Simulation summary

According to DFT-PBEsol, ordered Si0.5Ge0.5O2 (space group P1) (under biaxial strain of +1% in the (100) plane) has a static dielectric constant κ of 5.4.
According to PBEsol+D3(BJ), Al2GaSb3 (space group I-4m2) (at 1.5 GPa) has a theoretical lowest direct band-gap energy E_dir of 0.772 eV.
At the DFT-PBEsol level, Zn2AsN3 (space group Cmc21) shows an incompressibility of 166 GPa.
At the r2SCAN+D3(BJ)-ATM level, LuAlSi2O7 (space group C2) shows a highest Γ-point phonon frequency of the simulation cell of 1026 cm^-1 and a ΔE_mix vs. C2/m Lu2Si2O7 and C2/m Al2Si2O7 of -4.589 meV atom⁻¹.
According to DFT (LDA), Zr3ScC (space group Pm-3m) has an incompressibility of 131 GPa.
According to DFT (LDA), ordered BaGa0.5Al0.5 (space group R3m) (under biaxial strain of +4.5% in the (0001) plane) (remark: doubtful) has a mean Fermi velocity ⟨vF⟩ of 2.341 10⁵ m/s.
At the r2SCAN+D3(BJ) level, MoTaS3Se (space group P3m1) shows a ΔEf of -1.05 eV per atom.
At the hybrid DFT (HSE06) level, Ru3Ta2Y (space group P4/mmm) shows a volume per atom of 17.2 Å^3/atom.
According to PET-OMAD-S (machine-learned potential), NbPt3 (space group P4/mmm) has a ΔEf of -0.43 eV per atom.
According to r2SCAN+D3(BJ), ZnIn3SbTe4 (space group P1) has a ΔEf of -0.42 eV per atom.
According to AM05, La3Sn (space group I4/mmm) has a ΔEf of -0.48 eV per atom.
At the DFT-PBEsol level, ordered Hg0.4Zn0.6Se0.8Te0.2 (space group R3m) (at 8 GPa) (remark: without LO-TO splitting) shows a maximum zone-center phonon frequency (no LO-TO splitting) of 268 cm^-1.